orthorhombic GaAl$_2$As$_3$ [Imm2, No. 44] / PBEsol / energy of formation: -0.39 eV/atom
monoclinic NaLaZn$_4$P$_4$ [P2/m, No. 10] / PBEsol / density: 4.768 g/cm³ / mean distance to the nearest neighbour: 2.509 Å / lattice constant a: 6.867 Å / lattice constant b: 4.018 Å / lattice constant c: 6.908 Å / β of the conventional cell: 90.15 °
cubic KTaO$_3$ [Pm$\bar{3}$m, No. 221], neutral vacant O site (Vac$_\text{O}$), 35-atom cell, from the pure elements / PBE / defect formation energy: 5.84 eV
triclinic SnSi$_2$S$_5$O [P1, No. 1] / MACE-MPA-0 (machine-learned potential) / volume: 23.2 Å³/atom